Computed values

| Crystal | Symmetry | Case | Theory | Work function [eV] |
|---|---|---|---|---|
| Sc8AgGa2(110) surface | C2/m | 13.3-Å-thick slab | DFT (LDA) | 3.4 |